## Ga-Zn-O in the amorphous phase (Ga:Zn at. ratio 1:2), O atom (bonded to 2 Ga and 1 Zn; 3.28 Å from the defect) at interstitial H (charge -1; as H on metal; nearest metals Zn at 1.6 Å, Zn at 2.0 Å, Zn at 2.7 Å, Zn at 2.9 Å and Zn at 3.0 Å)
DFT (r2SCAN) results
remark: such values missed their lab check; a learned potential made the glass; usually not the lowest form at this charge; includes a lasting rearrangement of the glass
quadrupole coupling C_Q of ¹⁷O: 5.54 MHz
field-gradient asymmetry η: 0.24

## amorphous indium gallium zinc oxide with an atomic ratio of In:Ga:Zn = 3:2:1, O atom (bonded to 2 In, 1 Ga and 1 Zn; 3.84 Å from the defect) at an O vacancy (charge 0; the missing O was bonded to 1 In, 1 Ga and 2 Zn; nearest metals In at 1.7 Å, Zn at 1.9 Å, Zn at 2.2 Å, Ga at 2.6 Å and In at 3.6 Å)
HSE06 on r²SCAN geometries results
remark: such values missed their lab check; a learned potential made the glass; includes a lasting rearrangement of the glass
quadrupole coupling C_Q of ¹⁷O: -2.86 MHz

## amorphous In-Zn oxide (In:Zn = 1:5), O atom (bonded to 2 In and 2 Zn; 3.23 Å from the defect) at interstitial H (charge -1; as a hydroxyl; nearest metals Zn at 2.0 Å, Zn at 2.3 Å, Zn at 2.5 Å, Zn at 2.5 Å and Zn at 2.8 Å)
LAK on r²SCAN geometries results
remark: such values missed their lab check; a learned potential made the glass; it may ionize in a larger cell; metals trap two of the electrons, and in HSE06 such forms are almost never as stable as charge +1
quadrupole coupling C_Q of ¹⁷O: 2.13 MHz

## amorphous indium gallium zinc oxide with an atomic ratio of In:Ga:Zn = 10:1:1, O atom (bonded to 2 In and 1 Ga at 1.84 to 2.14 Å), pristine, quenched model 5
LAK on r²SCAN geometries results
remark: such values missed their lab check; a learned potential made the glass
quadrupole coupling C_Q of ¹⁷O: 4.33 MHz

## amorphous indium gallium zinc oxide with an atomic ratio of In:Ga:Zn = 5:1:6, O atom (bonded to 2 In and 1 Zn at 1.94 to 2.18 Å), pristine, quenched model 5
LAK on r²SCAN geometries results
remark: such values missed their lab check; a learned potential made the glass
quadrupole coupling C_Q of ¹⁷O: 2.79 MHz

## amorphous In-Ga oxide (In:Ga = 1:1), O atom (bonded to 3 In at 2.10 to 2.12 Å), defect-free, quenched sample 5
r²SCAN with semicore states results
remark: such values missed their lab check; a learned potential made the glass
quadrupole coupling C_Q of ¹⁷O: 4.68 MHz

## In-Zn-O in the amorphous phase (In:Zn at. ratio 1:3), O atom (bonded to 2 In and 2 Zn; 3.88 Å from the defect) at an O vacancy (charge +2; the missing O was bonded to 1 In and 3 Zn; nearest metals Zn at 2.1 Å, Zn at 2.1 Å, In at 2.5 Å, Zn at 2.8 Å and In at 3.3 Å)
DFT (r2SCAN) results
remark: such values missed their lab check; a learned potential made the glass
quadrupole coupling C_Q of ¹⁷O: 0.77 MHz
field-gradient asymmetry η: 0.35

## In-Zn-O in the amorphous phase (In:Zn at. ratio 1:2), O atom (bonded to 2 In and 2 Zn; 2.74 Å from the defect) at an O vacancy holding two H (charge 0; as two H on metals; the missing O was bonded to 2 In and 1 Zn; nearest metals Zn at 1.8 Å, In at 1.9 Å, In at 2.4 Å, In at 3.1 Å and Zn at 3.6 Å)
HSE06 on r²SCAN geometries results
remark: such values missed their lab check; a learned potential made the glass
quadrupole coupling C_Q of ¹⁷O: -3.01 MHz

## amorphous indium gallium zinc oxide with an atomic ratio of In:Ga:Zn = 2:3:1, O atom (bonded to 3 In and 1 Zn; 3.53 Å from the defect) at interstitial H (charge -1; as a hydroxyl; nearest metals Zn at 2.3 Å, Zn at 2.4 Å, Ga at 2.5 Å, Ga at 2.6 Å and Zn at 2.7 Å)
LAK on r²SCAN geometries results
remark: such values missed their lab check; a learned potential made the glass; metals trap two of the electrons, and in HSE06 such forms are almost never as stable as charge +1
quadrupole coupling C_Q of ¹⁷O: -2.01 MHz

## amorphous indium gallium zinc oxide with an atomic ratio of In:Ga:Zn = 1:4:1, O atom (bonded to 2 Ga and 1 Zn at 1.78 to 2.22 Å), pristine, quenched model 5
r²SCAN with semicore states results
remark: such values missed their lab check; a learned potential made the glass
quadrupole coupling C_Q of ¹⁷O: 5.16 MHz

## In-Ga-O in the amorphous phase (In:Ga at. ratio 1:5), O atom (bonded to 3 Ga; 3.37 Å from the defect) at interstitial H (charge -1; as a hydroxyl; nearest metals Ga at 2.5 Å, In at 2.7 Å, Ga at 2.7 Å, Ga at 2.9 Å and Ga at 2.9 Å)
DFT (r2SCAN) results
remark: such values missed their lab check; a learned potential made the glass; metals trap two of the electrons, and in HSE06 such forms are almost never as stable as charge +1
quadrupole coupling C_Q of ¹⁷O: 6.31 MHz
field-gradient asymmetry η: 0.30

## In-Zn-O in the amorphous phase (In:Zn at. ratio 2:1), O atom (bonded to 4 In; 3.27 Å from the defect) at an O vacancy with one H 4.4 Å away (charge -1; as H on metal; the missing O was bonded to 2 In and 2 Zn; the metals nearest to the vacant site are In at 1.8 Å, In at 2.0 Å, Zn at 2.2 Å, Zn at 3.2 Å and In at 3.5 Å)
DFT (r2SCAN) results
remark: such values missed their lab check; a learned potential made the glass; the structure isn't a minimum in HSE06; it may ionize in a larger cell; metals trap two of the electrons, and in HSE06 such forms are almost never as stable as charge +1
quadrupole coupling C_Q of ¹⁷O: 1.54 MHz
field-gradient asymmetry η: 0.10

## amorphous indium gallium zinc oxide with an atomic ratio of In:Ga:Zn = 4:1:1, O atom (bonded to 3 In and 1 Ga; 3.34 Å from the defect) at an O vacancy holding two H (charge +2; as one H on metal and a hydroxyl; the missing O was bonded to 3 In and 1 Zn; nearest metals In at 2.1 Å, In at 2.3 Å, Zn at 2.3 Å, In at 2.6 Å and Ga at 3.3 Å)
HSE06 on r²SCAN geometries results
remark: such values missed their lab check; a learned potential made the glass
quadrupole coupling C_Q of ¹⁷O: 2.47 MHz

## In-Ga-O in the amorphous phase (In:Ga at. ratio 1:2), O atom (bonded to 1 In and 2 Ga; to 2 In and 2 Ga without the defect; 2.47 Å from the defect) at interstitial H (charge -1; as a hydroxyl; nearest metals Ga at 2.3 Å, Ga at 2.5 Å, Ga at 2.5 Å, Ga at 2.6 Å and In at 3.0 Å)
HSE06 on r²SCAN geometries results
remark: such values missed their lab check; a learned potential made the glass; metals trap two of the electrons, and in HSE06 such forms are almost never as stable as charge +1; includes a lasting rearrangement of the glass
quadrupole coupling C_Q of ¹⁷O: 4.29 MHz

## In-Ga-O in the amorphous phase (In:Ga at. ratio 2:1), O atom (bonded to 4 In at 2.19 to 2.30 Å), pristine, quenched model 3
r²SCAN with semicore states results
remark: such values missed their lab check; a learned potential made the glass
quadrupole coupling C_Q of ¹⁷O: 1.67 MHz

## amorphous indium gallium zinc oxide with an atomic ratio of In:Ga:Zn = 3:1:1, O atom (bonded to 3 In and 1 Ga; 3.08 Å from the defect) at an O vacancy holding one H (charge -1; as H on metal; the missing O was bonded to 4 In; nearest metals In at 2.2 Å, In at 2.3 Å, In at 2.5 Å, In at 2.6 Å and Ga at 3.5 Å)
DFT (r2SCAN) results
remark: such values missed their lab check; a learned potential made the glass; it may ionize in a larger cell; metals trap two of the electrons, and in HSE06 such forms are almost never as stable as charge +1
quadrupole coupling C_Q of ¹⁷O: -1.70 MHz
field-gradient asymmetry η: 0.86

## amorphous indium gallium zinc oxide with an atomic ratio of In:Ga:Zn = 2:1:3, O atom (bonded to 2 In and 2 Zn; 2.33 Å from the defect) at an O vacancy holding one H (charge -1; as H on metal; the missing O was bonded to 2 In and 2 Zn; nearest metals Zn at 1.7 Å, In at 1.8 Å, Zn at 2.0 Å, In at 2.4 Å and In at 3.5 Å)
LAK on r²SCAN geometries results
remark: such values missed their lab check; a learned potential made the glass; it may ionize in a larger cell; metals trap two of the electrons, and in HSE06 such forms are almost never as stable as charge +1
quadrupole coupling C_Q of ¹⁷O: 2.29 MHz

## amorphous Ga-Zn oxide (Ga:Zn = 5:1), O atom (bonded to 3 Ga at 1.80 to 1.91 Å), defect-free, quenched sample 7
r²SCAN with semicore states results
remark: such values missed their lab check; a learned potential made the glass
quadrupole coupling C_Q of ¹⁷O: 4.87 MHz

## Ga-Zn-O in the amorphous phase (Ga:Zn at. ratio 2:1), O atom (bonded to 2 Ga and 2 Zn; 3.76 Å from the defect) at an O vacancy (charge +2; the missing O was bonded to 3 Ga; nearest metals Ga at 1.7 Å, Ga at 1.9 Å, Ga at 2.5 Å, Ga at 3.3 Å and Zn at 3.3 Å)
HSE06 on r²SCAN geometries results
remark: such values missed their lab check; a learned potential made the glass; includes a lasting rearrangement of the glass
quadrupole coupling C_Q of ¹⁷O: -3.86 MHz

## amorphous indium gallium zinc oxide with an atomic ratio of In:Ga:Zn = 2:1:2, O atom (bonded to 2 In and 2 Zn at 1.96 to 2.15 Å), pristine, quenched model 7
r²SCAN with semicore states results
remark: such values missed their lab check; a learned potential made the glass
quadrupole coupling C_Q of ¹⁷O: -1.71 MHz

## amorphous In-Ga-Zn oxide (In:Ga:Zn = 1:2:1), O atom (bonded to 1 In and 2 Ga; 3.77 Å from the defect) at an O vacancy holding two H (charge 0; as two H on metals; the missing O was bonded to 2 Ga and 1 Zn; nearest metals Zn at 1.7 Å, Ga at 1.9 Å, Ga at 2.1 Å, Ga at 3.1 Å and Zn at 3.3 Å)
HSE06 on r²SCAN geometries results
remark: such values missed their lab check; a learned potential made the glass
quadrupole coupling C_Q of ¹⁷O: 5.40 MHz

## InGaZnO4 in the amorphous phase, O atom (bonded to 2 In, 1 Ga and 1 Zn; 3.26 Å from the defect) at an O vacancy with one H 2.2 Å away (charge -1; as H on metal; the missing O was bonded to 1 In, 1 Ga and 1 Zn; the metals nearest to the vacant site are In at 1.6 Å, Ga at 1.7 Å, Zn at 2.5 Å, Zn at 2.7 Å and Ga at 3.7 Å)
LAK on r²SCAN geometries results
remark: such values missed their lab check; a learned potential made the glass; metals trap two of the electrons, and in HSE06 such forms are almost never as stable as charge +1
quadrupole coupling C_Q of ¹⁷O: 3.57 MHz

## amorphous In-Zn oxide (In:Zn = 1:1), O atom (bonded to 2 In and 2 Zn; to 1 In and 2 Zn without the defect; 3.86 Å from the defect) at an O vacancy holding two H (charge +2; as one H on metal and a hydroxyl; the missing O was bonded to 3 In; nearest metals In at 1.9 Å, In at 2.3 Å, In at 2.7 Å, Zn at 3.3 Å and Zn at 3.4 Å)
LAK on r²SCAN geometries results
remark: such values missed their lab check; a learned potential made the glass; includes a lasting rearrangement of the glass; the sign means little, as η is near 1
quadrupole coupling C_Q of ¹⁷O: 2.35 MHz

## Ga-Zn-O in the amorphous phase (Ga:Zn at. ratio 1:5), O atom (bonded to 1 Ga and 3 Zn at 1.95 to 2.02 Å), pristine, quenched model 3
r²SCAN with semicore states results
remark: such values missed their lab check; a learned potential made the glass
quadrupole coupling C_Q of ¹⁷O: -1.42 MHz

## amorphous In-Ga-Zn oxide (In:Ga:Zn = 5:1:3), O atom (bonded to 3 In and 1 Zn; 2.48 Å from the defect) at interstitial H (charge +1; as a hydroxyl; nearest metals Zn at 2.6 Å, In at 2.6 Å, In at 2.7 Å, In at 2.7 Å and In at 2.8 Å)
HSE06 on r²SCAN geometries results
remark: such values missed their lab check; a learned potential made the glass; the sign means little, as η is near 1
quadrupole coupling C_Q of ¹⁷O: 2.04 MHz

## amorphous Ga2O3, O atom (bonded to 3 Ga; 3.91 Å from the defect) at interstitial H (charge +1; as a hydroxyl; nearest metals Ga at 2.4 Å, Ga at 2.4 Å, Ga at 2.6 Å, Ga at 2.7 Å and Ga at 3.4 Å)
LAK on r²SCAN geometries results
remark: such values missed their lab check; a learned potential made the glass
quadrupole coupling C_Q of ¹⁷O: 5.20 MHz

## amorphous indium gallium zinc oxide with an atomic ratio of In:Ga:Zn = 1:1:4, O atom (bonded to 4 Zn; 3.44 Å from the defect) at an O vacancy (charge 0; the missing O was bonded to 4 Zn; nearest metals Zn at 1.6 Å, Zn at 1.9 Å, Zn at 1.9 Å, Zn at 3.0 Å and In at 3.6 Å)
LAK on r²SCAN geometries results
remark: such values missed their lab check; a learned potential made the glass
quadrupole coupling C_Q of ¹⁷O: 2.13 MHz

## Ga-Zn-O in the amorphous phase (Ga:Zn at. ratio 1:1), O atom (bonded to 3 Ga at 1.89 to 1.94 Å), pristine, quenched model 8
r²SCAN with semicore states results
remark: such values missed their lab check; a learned potential made the glass
quadrupole coupling C_Q of ¹⁷O: 6.26 MHz

## In-Ga-O in the amorphous phase (In:Ga at. ratio 3:1), O atom (bonded to 2 In and 1 Ga; 3.01 Å from the defect) at an O vacancy with one H 2.6 Å away (charge -1; as H on metal; the missing O was bonded to 3 In; the metals nearest to the vacant site are In at 1.6 Å, In at 2.2 Å, In at 2.5 Å, In at 2.8 Å and Ga at 3.0 Å)
HSE06 on r²SCAN geometries results
remark: such values missed their lab check; a learned potential made the glass; it may ionize in a larger cell; metals trap two of the electrons, and in HSE06 such forms are almost never as stable as charge +1
quadrupole coupling C_Q of ¹⁷O: 4.86 MHz

## In-Zn-O in the amorphous phase (In:Zn at. ratio 5:1), O atom (bonded to 4 In; 2.89 Å from the defect) at an O vacancy holding one H (charge +1; as H on metal; the missing O was bonded to 3 In; nearest metals In at 1.9 Å, In at 2.0 Å, In at 2.1 Å, In at 3.6 Å and In at 3.7 Å)
DFT (r2SCAN) results
remark: such values missed their lab check; a learned potential made the glass
quadrupole coupling C_Q of ¹⁷O: 4.85 MHz
field-gradient asymmetry η: 0.11